According to r2SCAN, trigonal CoFe$_{2}$Ni (space group P3m1) (on the lattice of CoPd2Ni) has a magnetic moment of 2.10 Bohr magnetons per atom. According to r2SCAN, rhombohedral Co$_{3}$NiSi$_{4}$ (space group R3) (at 12 GPa) has an average DOS within approximately ±0.2 eV of the Fermi level of 0.370 states/eV per atom. At the PBEsol level, TiO2 (space group Pnma) shows a calculated band gap E$_{g}$ of 3.03 eV. When TiO2 (anatase, I41/amd) is measured, the band gap is 3.25 eV. According to PBEsol, tetragonal Ba$_{4}$Zr$_{2}$SnPbO$_{12}$ (space group I4/mmm) (+1.12% shear strain between [110] and [001]) has an E(ε) − E(0) of 0.458 meV per atom and a shearing stress of 0.889 GPa. At the MACE-MPA-0 (machine-learned potential) level, tetragonal Mg$_{2}$ZrTiO$_{6}$ (space group I4mm) shows a heat of formation of -2.90 eV/atom. At the PBEsol level, trigonal Ti$_{8}$Mo$_{4}$CN$_{3}$ (space group P$\bar{3}$m1) (at 12 GPa) shows an average DOS within approximately ±0.4 eV of the Fermi level of 0.816 states/eV per atom. At the RPBE level, LiMn2O4 (space group Fd-3m) shows a magnetic moment of 0.71 Bohr magnetons per atom. At the SevenNet-0+D3(BJ) (machine-learned potential) level, KBiSn2O6 (space group Amm2) (+2% uniaxial strain along [010]) shows an E(ε) − E(0) of 3.056 meV per atom and a uniaxial stress (tension positive) of 3.540 GPa. According to PBE, trigonal MnNbP$_{2}$ (space group P$\bar{3}$m1) has an average DOS within approximately ±0.2 eV of the Fermi level of 0.577 states/eV per atom, a ⟨v$_{F}$⟩ of 3.083 10⁵ m/s, a spin polarization near the Fermi level of -12.48 % and a largest local spin magnetic moment μ$_{spin}$ of 2.055 μ_B. At the HSE06 level, Hf2ZrTiO8 (space group P2) shows a calculated lowest direct bandgap of 4.621 eV. At the PBEsol level, trigonal CaZn$_{2}$Sb$_{2}$ (space group P$\bar{3}$m1) (at 1 GPa) shows an average DOS within approximately ±0.2 eV of the Fermi level of 0.050 states/eV per atom. At the PBE level, cubic perovskite BaMoO3 (space group Pm-3m) (at 4 GPa) (remark: without LO-TO splitting) shows a highest phonon wavenumber at q = 0 (without LO–TO splitting) of 554 cm-1. At the PBE+D3(BJ) level, AlInSe2Te (space group R3m) shows a calculated band gap E$_{g}$ of 0.00 eV. According to LDA, tetragonal gold(I) bromide (space group P4$_{2}$/ncm) (-0.8% biaxial strain in the (001) plane) has a calculated band gap E$_{g}$ of 1.31 eV. At the rev-vdW-DF2 level, h-BN (space group P63/mmc) (at 2 GPa) (remark: doubtful) shows a directional harmonic mean hole mass ⟨1/m$_{h}$*⟩⁻¹ of 0.903 mₑ. At the SCAN level, tetragonal Ba$_{2}$RuTaO$_{6}$ (space group P4/mmm) (+1% biaxial strain in the (001) plane) shows an average DOS within approximately ±0.2 eV of the Fermi level of 0.464 states/eV per atom and a largest local spin magnetic moment μ$_{spin}$ of 0.000 μ_B. According to rVV10, trigonal In$_{4}$Se$_{3}$S (space group P3m1) has a CBM effective mass of 0.07 mₑ. According to AM05, orthorhombic SiSn (space group Imm2) has a heat of formation of 0.15 eV/atom. According to PBE, orthorhombic MnPtNi$_{2}$ (space group Pmmm) has a V/N of 12.9 A^3/atom. At the PET-MAD-S 1.6 (machine-learned potential) level, Ga2AlSb3 (space group P3m1) (-1% biaxial strain in the (10-10) plane) shows an E(ε) − E(0) of 1.857 meV per atom and a mean in-plane stress (negative in compression) of -1.068 GPa. According to PET-OMAD-S (machine-learned potential), LaLuAl2O6 (space group P4/mmm) (at 7.5 GPa) has a V/N of 10.0 A^3/atom. According to SevenNet-0 (machine-learned potential), Mn3Fe3Ni2 (space group P4mm) has a heat of formation of 0.03 eV/atom. At the vdW-DF-cx level, triclinic CuMnO$_{2}$ (space group P$\bar{1}$) (-1.2% biaxial strain in the (100) plane) shows a CBM effective mass of 0.81 mₑ. At the PBEsol level, tetragonal Pd$_{5}$GaAs (space group P4/mmm) (+1% uniaxial strain along [110], other dimensions held) shows an average DOS within approximately ±0.2 eV of the Fermi level of 0.129 states/eV per atom, an E(ε) − E(0) of 1.293 meV per atom and a uniaxial stress (tension positive) of 2.763 GPa. According to LDA, monoclinic GeSi$_{2}$N$_{4}$ (space group Pm) (at 4.5 GPa) has a directional harmonic mean hole mass ⟨1/m$_{h}$*⟩⁻¹ of 1.081 mₑ. According to PET-OMat-S (machine-learned potential), CoCu3 (space group Pmmm) (remark: without LO-TO splitting) has a highest phonon wavenumber at q = 0 (without LO–TO splitting) of 259 cm-1. According to PBEsol, monoclinic BiSbTe$_{3}$ (space group Cc) (at 1.5 GPa) (remark: doubtful: the gap is so narrow that the bands may be crossed or inverted) has a calculated band gap E$_{g}$ of 0.04 eV. According to PBEsol, a 2D slab of cupric oxide (on the lattice of SnO) (remark: doubtful) has a separation of the outermost nuclei along the surface normal of 0.548 Å. According to LDA, hexagonal WMo$_{3}$N$_{4}$ (space group P$\bar{6}$m2) (+2% uniaxial strain along [1-100]) has a cell length a of 2.864 Å, a unit-cell edge length c of 11.24 Å, a density ρ of 11.11 g/cc, an avg. NN distance r$_{NN}$ of 2.136 Å, a shortest center-to-vertex distance in the W coordination polyhedron of 2.117 Å and a largest W–ligand distance in the first coordination shell of 2.133 Å. According to PET-OMat-S (machine-learned potential), manganese aluminum boride MAB phase (-0.5% uniaxial strain along [100]) has an E(ε) − E(0) of 0.272 meV per atom and a uniaxial stress (tension positive) of -1.940 GPa. At the PBE level, tetragonal tin dioxide (space group P4$_{2}$/mnm) (on the lattice of RuO2) shows a wavenumber of the lowest-lying optical phonon at the Brillouin zone centre (negative if imaginary) of -158.1 cm-1. According to PET-OMat-S (machine-learned potential), orthorhombic PdNiB$_{2}$ (space group Pmn2$_{1}$) has a bulk modulus B$_{0}$ of 201 GPa.